## MgCd3S2Se2 (P3m1)
DFT (PBEsol) results
remark: doubtful
static permittivity: 9.3

## Hf4CN3 (Cmmm), under biaxial strain of +0.5% in the (001) plane
DFT (PBE) results
lattice constant a: 6.506 Å
lattice constant b: 9.195 Å
lattice constant c: 3.226 Å
density: 13.22 g/cm³
mean distance to the nearest neighbour: 2.281 Å
shortest distance from C to its first shell of neighbours: 2.271 Å